First-principles data

- rhombohedral Ag4SrPSb [R3m], -2% isotropic strain within the (0001) plane: PBEsol volume 20.3 Å³/atom
- orthorhombic Sb2SSeI2 [Pmn21], -3% isotropic strain within the (001) plane: PBE+D3(BJ) lattice constant a 3.960 Å, lattice constant b 8.291 Å, lattice constant c 10.59 Å, density 5.811 g/cm³, mean distance to the nearest neighbour 2.775 Å, shortest distance from I to its first shell of neighbours 3.130 Å
- rhombohedral Sn2NiCu4Ag [R3m], at 8 GPa: WC density of states within about 0.2 eV of the Fermi level 0.294 states/eV per atom
- hexagonal VRbCl3 [P63/mmc], +2.25% biaxial strain in (0001), no Poisson relaxation: PBEsol computed band gap 0.29 eV